Simulation summary

Calculations on sodium dysprosium tungstate (NaDyW2O8) (P2/c, monoclinic) with HSE06 hybrid DFT yield a theoretical density of 7.53 g/cc and a ΔE vs. competing phases of -10 meV/atom.
With r²SCAN+rVV10, we obtain for Cs3Bi7Se12 (Cm, monoclinic) a theoretical density of 6.43 g/cc, a ΔE vs. competing phases of 3 meV/atom and a cohesive energy Ec of 3.12 eV/atom.
Calculations on In2TeS4 (I4/m, tetragonal) with r²SCAN+rVV10 yield a theoretical density of 4.51 g/cc, a ΔE vs. competing phases of 48 meV/atom and a cohesive energy Ec of 3.38 eV/atom.
Calculations on B20 manganese monogermanide with r2SCAN meta-GGA yield a theoretical density of 7.40 g/cc, a ΔE vs. competing phases of 88 meV/atom, a cohesive energy Ec of 3.62 eV/atom and a DOS at EF of 0.41 per eV per atom.
Calculations on Ta7Co6 μ phase with r2SCAN meta-GGA yield a theoretical density of 14.62 g/cc, a ΔE vs. competing phases of 51 meV/atom, a cohesive energy Ec of 6.62 eV/atom and a DOS at EF of 0.95 per eV per atom.
Calculations on Y6F (R-3) (no spin) with r2SCAN meta-GGA yield a theoretical density of 4.60 g/cc, a cohesive energy Ec of 4.40 eV/atom and a DOS at EF of 1.40 per eV per atom.
With r2SCAN meta-GGA, we obtain for NiPtSi2 (P2_1/m, monoclinic) a theoretical density of 9.51 g/cc, a ΔE vs. competing phases of -7 meV/atom, a cohesive energy Ec of 5.51 eV/atom and a DOS at EF of 0.34 per eV per atom.
Calculations on Pb11HgSn4Te16 (Cm, monoclinic) with HSEsol yield a theoretical density of 7.87 g/cc and a ΔE vs. competing phases of 22 meV/atom.
Calculations on Rb3Br2Cl (P-3m1, trigonal) with r²SCAN+rVV10 yield a theoretical density of 3.85 g/cc, a ΔE vs. competing phases of 7 meV/atom and a cohesive energy Ec of 3.20 eV/atom.
Calculations on ZnAl2Se2S2 (C2) with r2SCAN meta-GGA yield a theoretical density of 3.59 g/cc, a ΔE vs. competing phases of 9 meV/atom and a cohesive energy Ec of 3.89 eV/atom.
Calculations on Dy2FeN3 (Immm) with r²SCAN+U yield a theoretical density of 9.23 g/cc.
With r2SCAN meta-GGA, we obtain for Ti47In16Sn (Cm, monoclinic) a theoretical density of 5.94 g/cc, a ΔE vs. competing phases of 20 meV/atom, a cohesive energy Ec of 4.28 eV/atom and a DOS at EF of 0.56 per eV per atom.
Calculations on Hf3OsCu2 (P-3m1, trigonal) with DFT (PBEsol) yield a theoretical density of 14.26 g/cc, a ΔE vs. competing phases of 10 meV/atom and a DOS at EF of 0.68 per eV per atom.
Calculations on actinium trihydride (AcH3) (Fm-3m, cubic) with optB86b-vdW yield a theoretical density of 7.90 g/cc and a ΔE vs. competing phases of -47 meV/atom.
Calculations on TaNbSe (P4/nmm, tetragonal) with r²SCAN+rVV10 yield a theoretical density of 10.38 g/cc, a ΔE vs. competing phases of -11 meV/atom, a cohesive energy Ec of 6.56 eV/atom and a DOS at EF of 0.57 per eV per atom.
Calculations on Gd12Nb3AsO28 (C2/m, monoclinic) with r2SCAN meta-GGA yield a theoretical density of 7.54 g/cc, a ΔE vs. competing phases of 10 meV/atom and a cohesive energy Ec of 6.83 eV/atom.
With r2SCAN meta-GGA, we obtain for Ti2ZnN (Cmcm, orthorhombic) a theoretical density of 5.78 g/cc, a ΔE vs. competing phases of -8 meV/atom, a cohesive energy Ec of 5.08 eV/atom and a DOS at EF of 0.53 per eV per atom.
Calculations on Fe2Co3Al (P-3m1, trigonal) with r2SCAN meta-GGA yield a theoretical density of 7.66 g/cc, a ΔE vs. competing phases of -1 meV/atom, a cohesive energy Ec of 4.86 eV/atom and a DOS at EF of 0.15 per eV per atom.
With r2SCAN meta-GGA, we obtain for Ba2PrTaO6 (R-3) a theoretical density of 7.17 g/cc and a ΔE vs. competing phases of -38 meV/atom.
With r2SCAN meta-GGA, we obtain for AlB2-type tungsten diboride a theoretical density of 13.00 g/cc, a cohesive energy Ec of 6.83 eV/atom and a DOS at EF of 0.429 per eV per atom. Measurements on WB2 (hexagonal) find a density of 12.75 g/cm³.
With HSE06 hybrid DFT, we obtain for Ba17GaCr12S36 (P1) a theoretical density of 4.44 g/cc and a ΔE vs. competing phases of 70 meV/atom.
Calculations on MgCoAl4 (Cmcm, orthorhombic) with r2SCAN meta-GGA yield a theoretical density of 3.40 g/cc, a ΔE vs. competing phases of 80 meV/atom, a cohesive energy Ec of 3.64 eV/atom and a DOS at EF of 0.23 per eV per atom.
Calculations on Hf4GeC2 (Cmcm) with r²SCAN+rVV10 yield a theoretical density of 12.41 g/cc, a ΔE vs. competing phases of 45 meV/atom, a cohesive energy Ec of 7.53 eV/atom and a DOS at EF of 0.33 per eV per atom.
Calculations on EuGd2BeO5 (Pnma) with r2SCAN meta-GGA yield a theoretical density of 8.47 g/cc, a ΔE vs. competing phases of 105 meV/atom and a cohesive energy Ec of 6.45 eV/atom.
Calculations on HfVTc (Imma, orthorhombic) with r2SCAN meta-GGA yield a theoretical density of 11.06 g/cc, a ΔE vs. competing phases of -24 meV/atom, a cohesive energy Ec of 6.17 eV/atom and a DOS at EF of 0.53 per eV per atom.
Calculations on Zr4MoZn3 (Im-3m, cubic) with r2SCAN meta-GGA yield a theoretical density of 7.38 g/cc, a ΔE vs. competing phases of 32 meV/atom, a cohesive energy Ec of 4.34 eV/atom and a DOS at EF of 1.06 per eV per atom.
Calculations on molybdenum monoboride (MoB) (I4_1/amd, tetragonal) with r2SCAN meta-GGA yield a theoretical density of 8.61 g/cc, a ΔE vs. competing phases of -107 meV/atom, a cohesive energy Ec of 6.42 eV/atom and a DOS at EF of 0.31 per eV per atom. Experiment gives it a density of 8.8 g/cm³ (α).
Calculations on Ca3Zn3Ga8 (Immm, orthorhombic) with r2SCAN meta-GGA yield a theoretical density of 5.51 g/cc, a ΔE vs. competing phases of 46 meV/atom, a cohesive energy Ec of 2.79 eV/atom and a DOS at EF of 0.26 per eV per atom.
With r2SCAN meta-GGA, we obtain for HfCo4Ge2 (P42/mnm) a theoretical density of 10.01 g/cc, a ΔE vs. competing phases of 75 meV/atom, a cohesive energy Ec of 4.96 eV/atom and a DOS at EF of 0.57 per eV per atom.
With r2SCAN meta-GGA, we obtain for MgZrBi (P4/nmm, tetragonal) a theoretical density of 7.50 g/cc, a ΔE vs. competing phases of 230 meV/atom, a cohesive energy Ec of 3.43 eV/atom and a DOS at EF of 0.54 per eV per atom.
With r2SCAN meta-GGA, we obtain for Sm11Y5O24 (P1, triclinic) a theoretical density of 6.48 g/cc and a ΔE vs. competing phases of 6 meV/atom.
With r²SCANh, we obtain for In15ReSe16S8 (P1) a theoretical density of 4.21 g/cc and a ΔE vs. competing phases of 130 meV/atom.